First-principles data

Formula & Space group & System & Functional & Remark & Formation enthalpy [eV] \\
\hline
Ba2AgZn3Sn4 & P-4m2 & neutral Sn vacancy (site 2 of 3), 30-atom cell, from the pure elements & DFT-HSE06 & doubtful: it includes the strain energy of another functional's geometry & 0.7 \\
Si11C & Pmm2 & neutral Si interstitial, 48-atom cell, Si-rich & DFT-PBEsol & - & 1.2 \\
In$_{3}$Al$_{3}$As$_{4}$Sb$_{2}$ & Cm & neutral point defect V$_{\mathrm{Sb}}$ (next to 4 Al), 36-atom cell, chemical potentials of the pure elements & DFT-r2SCAN & doubtful & 3.6 \\
In$_{5}$GaN$_{6}$ & P2 & neutral point defect V$_{\mathrm{N}}$ (next to 4 In), 24-atom cell, chemical potentials of the pure elements & vdW-DF & doubtful: it includes the strain energy of another functional's geometry & 1.4 \\
La$_{3}$Y$_{12}$Sc & P4/mmm & neutral point defect Sc$_{\mathrm{La}}$ (site 2 of 2), 32-atom cell, chemical potentials of the pure elements & DFT-HSE06 & doubtful: it includes the strain energy of another functional's geometry & 0.1 \\
ordered Sn$_{0.5}$Ge$_{0.5}$S$_{0.5}$Se$_{1.5}$ & C2/m & neutral point defect Se$_{\mathrm{Sn}}$, 24-atom cell, chemical potentials of the pure elements & vdW-DF-cx & doubtful: it includes the strain energy of another functional's geometry & 1.8 \\
YGe$_{2}$TaO$_{8}$ & I$\bar{4}$m2 & neutral point defect V$_{\mathrm{O}}$ (site 1 of 2), 36-atom cell, chemical potentials of the pure elements & DFT-PBEsol & - & 3.6 \\
NbCo & P6$_{3}$/mmc & neutral point defect V$_{\mathrm{Nb}}$ (16-fold site), 36-atom simulation cell, Nb-rich chemical potentials & rev-vdW-DF2 & doubtful: it includes the strain energy of another functional's geometry & 2.7 \\